First-principles data

| compound | case | functional | remark | result |
|---|---|---|---|---|
| amorphous In-Zn oxide (In:Zn = 1:1) | O atom (bonded to 3 In and 1 Zn; 3.18 Å from the defect) at interstitial H (charge -1; as a hydroxyl; nearest metals In at 2.3 Å, In at 2.7 Å, Zn at 2.8 Å, In at 2.8 Å and Zn at 3.0 Å) | LAK on r2SCAN geometries | such values missed their lab check; a learned potential made the glass; it may ionize in a larger cell; metals trap two of the electrons, and in HSE06 such forms are almost never as stable as charge +1; includes a lasting rearrangement of the glass | C_Q (e²qQ/h) of ¹⁷O 2.12 MHz |
| gas-phase dissociative ionization e⁻ + SiH3(NEtMe) → SiH3 + NEtMe⁺ (rearranged) + 2 e⁻ | - | B2GP-PLYP-D3(BJ)//ωB97X-D3(BJ) | not checked against measurements | thermodynamic threshold (T = 0 K) 8.93 eV |
| low-density a-InGaZnO4 model with ρ = 4.75 g·cm⁻³ | O atom (neighbours Ga at 1.93 Å (which has 5 O), In at 2.09 Å (5 O), In at 2.11 Å (6 O), In at 2.16 Å (6 O); 3.86 Å from the defect) at interstitial H (charge -1; as H on metal; nearest metals In at 1.9 Å, Zn at 1.9 Å, In at 2.3 Å, Ga at 3.1 Å and In at 3.3 Å) | HSE06 ΔSCF on r2SCAN geometries | not checked against measurements; a learned potential made the glass; usually not the lowest form at this charge; includes a lasting rearrangement of the glass; without the cell's charged background, about 0.2 eV higher per unit of positive charge | O 1s core-level binding energy shift relative to the O average in the defect-free film -0.68 eV |
| a Si dangling bond (backed by three O) near the interface of SiO2 on Si0.75Ge0.25(110) strained to Si | 4.3 Å into the amorphous SiO2 from interface 2 | HSE06 | one site in one model; one charge is only metastable; this method missed its lab check | vertical transition level relative to the valence band maximum of Si0.75Ge0.25, q = -1 → 0 0.37 eV; Franck-Condon relaxation energy in charge state 0 after the vertical transition from -1 1.36 eV; ΔQ (0/-1) 2.4 amu^½ Å |
| GaF3(01-12) at its sixfold site | reaction Ga* + 3 F* + 2 SiCl4(g) → Ga vacancy + GaFCl2(g) + 2 SiFCl3(g) at a top Ga atom (originally bonded to 6 F), 2.01 nm² cell | rev-vdW-DF2//r2SCAN+rVV10 | r2SCAN+rVV10 missed its lab check on which materials etch | overall reaction energy per removed atom 1.90 eV |
| gas-phase reaction Hf(OH)3 → Hf(OH)2 + OH | - | a collision-limit estimate on PBE0-D3(BJ) | not checked against measurements | maximum possible log10 k∞ at 200 °C, k∞ in s⁻¹ -41.0; maximum possible log10 k∞ at 300 °C, k∞ in s⁻¹ -31.0; maximum possible log10 k∞ at 400 °C, k∞ in s⁻¹ -24.0 |
| amorphous SiO2 with 4.1 OH per nm² | band of the rock of CH3 bonded to Si (2 modes per cell) at the reacting site after the step O-H* + SiMe2(NMe2)2 → O-SiMe(NMe2)2* + CH4, 1.5 nm² cell | r2SCAN+rVV10 | such values missed their lab check in r2SCAN+rVV10; one small patch, and a learned potential made the glass; the product may have lower forms | intensity-weighted ⟨ν̃_harm⟩ 801 1/cm |
| β-Si3N4(0001) passivated by 6.0 NH2 and 6.0 NH per nm² | etch step ClF3(g) → ClF2 (near the surface, with no covalent bond to it) + F (held as an anion, near the surface but with no covalent bond to it), with none of the surface's bonds parted (the first reaction of ClF3 near the Si-N back bond (to *NH) of (*N)2(*NH)SiF), 1.50 nm^2 surface supercell | HSE06-D3(BJ)//r2SCAN+rVV10 | not checked against measurements | energy of adsorption before the reaction step (negative if bound) -0.43 eV |